DFT results

We ran harmonic transition-state theory on optB88-vdW//rev-vdW-DF2 on SiFCH3* → SiCH3* + F* on the Si/Ti-terminated C54-TiSi2(131) surface (lattice parameters a < b < c) (remark: the same calculation in rev-vdW-DF2 missed its lab check on barriers; no saddle, as the path falls straight to the products; a reactant or product has no intact minimum) and found that its log10 of the backward rate constant in s⁻¹ (300 °C, per site at unit coverages) is 7.7.

When the gas-phase conversion of B(CH3)3 to B(CH3)2(OCH2CH3) via protonolysis by CH3CH2OH with release of CH4 is calculated with ωB97M-V//ωB97X-D3(BJ), the reaction enthalpy at 298 K is -143.2 kJ/mol, the Gibbs energy of reaction at 100 °C and 1 bar is -132.0 kJ/mol, the Gibbs energy of reaction at 200 °C and 1 bar is -129.1 kJ/mol, the Gibbs energy of reaction at 300 °C and 1 bar is -126.1 kJ/mol and the Gibbs energy of reaction at 400 °C and 1 bar is -123.1 kJ/mol.